* bare GaN(101̄0) surface, surface N atom (bonded to 3 Ga, and to C of the adsorbate; 0.1 Å below the adsorbate-free surface's top heavy atom) beside intact adsorbed HCOOH, at a coverage of 1.01/nm²: PBEsol ΔSCF on r2SCAN+rVV10 geometries (remark: its lab check passed, but had no case like this; at best metastable, as a reacted form is lower) BE(N 1s) relative to E_vac of the surface prior to adsorption (single-line experimental calibration) 402.28 eV, N 1s relative binding energy (substrate line set to zero) 0.20 eV
* 2H-MoTe2 (P63/mmc) with Sb on 1% of the Te sites (2.6×10²⁰ cm⁻³), bulk layered crystal, periodic array of neutral dopants, at the undoped r2SCAN+rVV10 lattice, no spin-orbit coupling: LAK on r2SCAN+rVV10 geometries (remark: not checked against measurements) host-core-aligned shift of the valence band maximum (VBM) with doping 0.040 eV, spectral weight retained by the valence band edge 92 %, Sb share of the VB edge 3.3 %, VBM spin splitting (minority − majority) 0.013 eV, host-core-aligned shift of the conduction band minimum (CBM) with doping 0.011 eV, conduction-band-edge spectral weight after doping 99 %
* β-Si3N4(0001) with 6.0 NH2 and 6.0 NH per nm², band of the C-C stretch of CH bonded to two C (mixed with the Si-C stretch of C bonded to two C and Si; bend of CH bonded to two C; the 3rd highest in wavenumber of 3 such; one mode per cell) at the reacting site after the step N-H* + SiPh(OMe)3 → N-SiPh(OMe)2* + MeOH, 1.5 nm² cell: PBEsol (remark: the product may have lower forms) average interatomic distance in the bonds that stretch 1.401 Å
* Ir(CH₂CCH₂)* → Ir* + CH₂CCH₂* (IrSi(011), b < a < c, Si-terminated, precovered with 16.5 Si nm⁻²), surface cell area 1.57 nm²: harmonic transition-state theory on rev-vdW-DF2 (remark: this method missed its lab check on clean surfaces' barriers; the surface itself rearranges; the barrier may be too low, as DFT didn't follow the whole path) log10 k_fwd (s⁻¹) at 200 °C 3.8, log10 k_fwd (s⁻¹) at 300 °C 5.6, log10 k_fwd (s⁻¹) at 400 °C 6.9, log10 of the reverse rate constant in s⁻¹ at 300 °C, per site at unit coverages -6.9
* the reaction cyclo[CH(SiI)CHCHCHCH]* → cyclo[CH(Si)CHCHCHCH]* + I* on Si-terminated HfSi(210) (axes b < c < a): rev-vdW-DF2 (remark: this method missed its lab check) E_TS − E_IS, with the adsorbed reactant as initial state 0.24 eV
* clean Si(001)-2×1, reaction PH3(g) → PH2* + H* (dissociative adsorption) at neighbouring atoms of two dimers in one row (bare Ge and bare Ge), 2.36 nm² cell: rev-vdW-DF2//r2SCAN+rVV10 (remark: r2SCAN+rVV10 missed its lab check on barriers; a state with two lone dangling bonds may have a lower, spin-polarized form; the adsorbed state is at another site) E_a from the adsorbed state 0.86 eV
* pristine hexagonal La₂O₃(0001), I atom (bonded to 3 La of the surface) of reacted SiH2I2 (split into H2ISi (on La and O) and I (on La)), at a coverage of 0.83/nm²: r2SCAN ΔSCF on r2SCAN+rVV10 geometries (remark: not checked against measurements; other products may be lower; a little less sure, as it converged slowly) ΔBE(I 3d5/2) vs. I bonded to Si in SiH₂I₂(g) -3.19 eV, core-hole screening part of the I 3d5/2 CLS relative to I bonded to Si in an isolated SiH₂I₂ molecule -1.34 eV
* first transition state in the aqueous cleavage of the Si-C bond of SiF3-CH2SiH3 (a cluster model of SiC or SiCO) by H3PO4, 3 further explicit waters, etchant at 1 mol/L, associative path; at this point: 2 Si-O bonds form: B3LYP-D4/C-PCM d(Si–C) for the bond to the leaving group 1.874 Å, magnitude of the imaginary wavenumber 82 cm-1
* reaction of adsorbed H₂ with adsorbed Cl to give adsorbed HCl and adsorbed H on the (100) surface of HfN terminated by both Hf and N: r2SCAN+rVV10//rev-vdW-DF2 (remark: the same calculation in rev-vdW-DF2 missed its lab check; freeing the products takes more than this barrier; the path's real top is probably higher; probably too high; only an estimate, as no saddle converged; a reactant or product has no intact minimum) E_TS − E_IS, with the reactants adsorbed separately as the initial state 1.98 eV
* C in Fd-3m, S on C's site next to S on C's site, charge -1, spin 1/2, about Cs symmetry, nucleus: S with 5 C at 1.79 to 1.92 Å and 1 S at 2.35 Å, part of the defect, 2.35 Å from the atom with the most spin: r2SCAN on HSE06 geometries (remark: the isotropic part lacks core polarization) A_iso(³³S) 87.0 MHz, ³³S anisotropic hf interaction constant b (A_parallel = a_iso + 2b) 2.96 MHz
* substitutional Nb (Si site, 2.6 Å deep) in Si-terminated RhSi(011) (MnP prototype), lattice constants ordered b < a < c: r2SCAN+rVV10 on rescaled rev-vdW-DF2 geometries (remark: the same calculation in rev-vdW-DF2 missed its lab check on pure metals; reference state: a whole plane shifted sideways, so it may depend on the slab's size) segregation energy relative to the equivalent site 4.2 Å below the surface (negative if this site is favored) -0.84 eV
* the gas-phase protolysis MoH2(EtCp)2 + HCl → MoH2(EtCp)Cl + EtCpH, EtCpH: 1-ethylcyclopentadiene: ωB97X-D3(BJ) entropy change from separated reactants to the transition state on the singlet potential energy surface at 298 K and 1 bar -154.0 J/(mol K), ZPVE term in the enthalpy barrier for the singlet channel with respect to infinitely separated reactants 12.6 kJ/mol
* H interstitial in amorphous Sn-Zn-O (Sn:Zn = 1:2), q = +1, hydroxyl site: O coordinated by Zn (2.07 Å), Sn (2.14 Å), Sn (2.28 Å), next O 1.57 Å away from H: r2SCAN (remark: a learned potential made the glass; this method's wavenumbers just missed their lab check) O-H stretching mode frequency (harmonic) 2646 cm-1, O-H bond length 1.021 Å, Q_B(H) 0.63 e
* chlorinated rutile TiO2(110), with 2.6 terminal Cl and 2.6 bridging Cl per nm², recoil ejection of TiCl from the surface, one run with TiCl recoiling as a unit at an initial 23.34 eV along the outward normal, bound to the surface by 5 Ti–O bonds, its Ti starting 2.21 Å below the uppermost atom, 1.15 nm² supercell at 0 K: r2SCAN molecular dynamics TiCl kinetic energy perpendicular to the surface at 71.56 fs 3.72 eV, TiCl kinetic energy perpendicular to the surface at 88.51 fs 2.86 eV, TiCl kinetic energy perpendicular to the surface at 110.74 fs 2.22 eV, TiCl kinetic energy perpendicular to the surface at 132.77 fs 1.89 eV, TiCl kinetic energy perpendicular to the surface at 159.53 fs 1.64 eV
* monoclinic HfO₂, O-Nb pair (Oᵢ–Nb_Hf), spin-1/2 center with charge 0 and roughly C1 symmetry: r2SCAN on HSE06 geometries (remark: this charge is never the stable one) net unpaired spin on all hafnium atoms combined -0.04 electrons, net unpaired spin on all niobium atoms combined 0.00 electrons, net unpaired spin on all oxygen atoms combined 1.04 electrons
* aqueous-phase ligand exchange [Pd(C₂O₄)(H₂O)₂] + C₂O₄²⁻ → [Pd(C₂O₄)₂]²⁻ + 2 H₂O, ligand, in any protonation state: oxalate: ωB97M-V/SMD//B3LYP-D4 with 12 explicit outer waters plus a DLPNO-CCSD(T) correction found without them (remark: the same calculation in ωB97M-V/SMD missed its lab check; the method's mean absolute error on like measurements is 2.3 log units) lg K for complex formation at 25 °C 5.2
* pristine (110) facet of Cu, ordered monolayer of the amine C10H6F17N (R-NH2 → RNH2*, R = 1H,1H,2H,2H-perfluorodecyl), surface density 3.72 molecules per nm², 2 in each cell: optB88-vdW on rev-vdW-DF2 geometries (remark: this kind of calculation missed its lab check; such changes were mostly too negative; noisy by about 0.05 eV; a thicker slab binds a little more weakly) change in work function after coating (Δφ) -1.12 eV
* CdTe, vacancy-vacancy pair (Vac_Te–Vac_Te), minimum-energy configuration at every charge state: HSE06 (remark: the pair may not be bound; not checked against measurements) minimum eigenvalue of the elastic dipole tensor P(q = +4), electron chemical potential at the VBM (positive for a defect that expands the host) 20.9 eV, middle of the three eigenvalues of the elastic dipole P, charge state q = +4, Fermi level pinned at the VBM, P > 0 for expansion 21.7 eV, largest elastic dipole eigenvalue at charge +4, Fermi energy at the valence-band maximum (positive if the lattice expands) 21.8 eV
* amorphous ternary oxide containing gallium and zinc in a mole ratio of 1 to 5, O atom (bonded to 2 Ga and 2 Zn; 3.00 Å from the defect) at an O vacancy (charge 0; the missing O was bonded to 1 Ga and 2 Zn; nearest metals Zn at 1.6 Å, Zn at 1.6 Å, Ga at 1.6 Å, Zn at 3.2 Å and Zn at 3.4 Å): LAK on r2SCAN geometries (remark: such values missed their lab check; a learned potential made the glass; the sign means little, as η is near 1) ¹⁷O quadrupolar coupling constant C_Q 3.00 MHz
* amorphous multicomponent oxide with In, Ga and Zn cations in a mole ratio of 2:3:1, In atom (bonded to 6 O; 3.57 Å from the defect) at interstitial H (charge -1; as H on metal; nearest metals Ga at 1.5 Å, Ga at 2.5 Å, Ga at 2.7 Å, In at 2.9 Å and In at 3.2 Å): LAK on r2SCAN geometries (remark: such values missed their lab check, which had only other elements; a learned potential made the glass; usually not the lowest form at this charge) ¹¹⁵In NQCC (C_Q) -137 MHz
* Hf₀.₅Zr₀.₅O₂ (polar orthorhombic, No. 29) doped with Ca and Ta on 3.12% and 6.25% of the cation sites respectively, unstressed, one Zr₁₅Hf₁₄Ta₂CaO₆₄ special quasi-random structure, single-domain, long axis labelled 1, positive 3 along the polarization relative to the fluorite parent phase: r2SCAN+rVV10 (remark: not checked against measurements) piezoelectric constant e33 -1.47 C/m², piezoelectric constant e31 -1.66 C/m², piezoelectric constant e32 -1.63 C/m², piezoelectric constant e15 -0.22 C/m², piezoelectric constant e24 0.73 C/m²
* free-standing Hf₀.₅Zr₀.₅O₂ slab (parent phase: antipolar orthorhombic Pbca, orientation: (100), cation layers: 6), orientation referred to a 10.0 Å × 5.2 Å × 5.1 Å cell, cation planes alternately Hf and Zr, 1 surface O per 27 Å² on each face replaced with 2 F apiece: one-shot HSE06 on r2SCAN+rVV10 orbitals and geometries (remark: not checked against measurements; the bare film is only metastable) ΔE per O → 2 F exchange vs. the bare slab (HF in, H₂O out, negative if favorable) -2.461 eV, ionisation energy change ΔIE from the bare film (bulk band-edge reference, two-face average) 1.18 eV
* Si(110) covered with hydrogen except at the reacting site, band of the umbrella of CH3 bonded to Ge (one mode per cell) at the reacting site before the step CH3* + H* → CH4(g) (at two bonded surface atoms (Ge-CH3 and Ge-H)), cell area 1.3 nm²: PBEsol (remark: not checked against measurements) I_IR per cell (E ⊥ surface) 2.5 km/mol
* initially clean monoclinic WO₃(001) with 2.8 O per nm² each replaced by 2 Cl, removal of one surface atom as WO2Cl2(g), 1.08 nm² surface cell: RPBE//r2SCAN+rVV10 (remark: not checked against measurements; an upper bound) minimum removal energy over the sites sampled, any ligands coming from the surface 0.31 eV
* H_i defect in amorphous In-Sn-Zn oxide, cation ratio In:Sn:Zn = 1:1:1, sample-averaged, Fermi level at the conduction band minimum (n-type limit), ½H₂ reference: DD-PBE0 (remark: a learned potential made the glass; not checked against measurements) lowest defect formation energy over all sites, charge state +1 -1.18 eV, lowest formation energy over sites at charge -1, considering only hydride configurations at -1 0.67 eV
* aqueous reaction of water with the SiCN model cluster SiF₃-NHSi(CH₃)₃ that breaks the Si–N bond, model with 3 extra explicit waters, reacting associatively in pure water: ωB97M-V/SMD//B3LYP-D4 (remark: this method missed its lab check) ΔG of the reactant complex vs. separated reactants (25 °C) 22.6 kJ/mol, ΔG‡(TS1) vs. separated reactants (Si–O formation, 25 °C) 26.2 kJ/mol, Gibbs free energy of the first intermediate (adduct) relative to the separated reactants at 25 °C 15.4 kJ/mol, relative Gibbs energy of the adduct INT2 (25 °C, separated reactants as zero) 25.8 kJ/mol, ΔG(INT3, adduct) vs. separated reactants at 25 °C -22.1 kJ/mol, G_rel of the product complex (25 °C, reference: infinitely separated reactants) -59.8 kJ/mol
* amorphous multicomponent oxide with In, Ga and Zn cations in a mole ratio of 2:1:1, O atom (bonded to 1 In and 2 Ga; 3.51 Å from the defect) at an O vacancy with one H 2.6 Å away (charge -1; as H on metal; the missing O was bonded to 1 In, 1 Ga and 2 Zn; the metals nearest to the vacant site are Ga at 1.6 Å, In at 1.7 Å, Zn at 2.2 Å, Zn at 2.3 Å and Zn at 3.6 Å): r2SCAN (remark: not checked against measurements; a learned potential made the glass; metals trap two of the electrons, and in HSE06 such forms are almost never as stable as charge +1; without the cell's charged background, about 0.2 eV higher per unit of positive charge; with the core hole its sign may differ) O 1s BE shift (initial state only) vs. mean O BE of the defect-free film -0.18 eV, O 1s BE shift (initial state only, same atom, defective minus pristine) -0.27 eV
* reaction Ru(dmbd)(CO)3* → Ru(CO)3* + dmbd* on Ru(10-15) precovered with 5.9 O per nm², 1.69 nm² cell, dmbd: 2,3-dimethylbutadiene: optB88-vdW//rev-vdW-DF2 (remark: the same calculation in rev-vdW-DF2 missed its lab check on clean surfaces' barriers; the layer rearranges into a higher form than its reference, and a lower one may exist; the search may have missed a lower arrangement of the layer; a lower path, on which other bonds change too, may exist; the clean surface was searched harder than the layer; DFT didn't follow the whole path; it binds differently on the clean surface) transition-state energy relative to that on the clean surface, both referenced to the gas phase 1.96 eV
* Sb_2/1T-HfS₂ (monolayer), unreacted with the surface: rev-vdW-DF2 (remark: the same calculation in r2SCAN+rVV10 missed its lab check) heaped or upright minus flat-lying energy difference 0.10 eV
* hydroxylated α-Al₂O₃(0001) slab carrying 15.3 bridging OH groups per square nanometer of surface, O atom (in C4H10O2Sb; bonded to C and Sb; accepting an H bond from O; one of 2 alike) of the adsorbed product of the step O-H* + Sb(OEt)3 → O-Sb(OEt)2* + EtOH, at a coverage of 0.73/nm²: PBEsol ΔSCF on r2SCAN+rVV10 geometries (remark: not checked against measurements; the product may have lower forms; less sure, as electrons probably drifted into a level that the hole pulls down) core-level O 1s binding-energy shift (relative to O bonded to C and Sb in gaseous Sb(OEt)3) -1.54 eV
* clean InAs(111)B-(2×2) surface, reaction Si2H6(g) → SiH3* + SiH3* (dissociative adsorption) at two atoms of one trimer (bare As and bare As), 1.92 nm² surface cell: rev-vdW-DF2//r2SCAN+rVV10 (remark: r2SCAN+rVV10 missed its lab check on barriers) E_a from the adsorbed state 1.77 eV, relative energy of the transition state (zero = separated reactants) 1.41 eV, reverse barrier height E_b,rev 1.85 eV, energetic span of the reaction path (largest rise from any state to a later one) 1.77 eV
* single As-for-Si substitution 3.8 Å under the mixed Co–Si termination of CoSi₂(110): RPBE on rescaled rev-vdW-DF2 geometries (remark: the same calculation in rev-vdW-DF2 missed its lab check on pure metals) formation energy of substitutional As at the Si site relative to AsH₃(g) − 3/2 H₂(g) and Si(s) 0.47 eV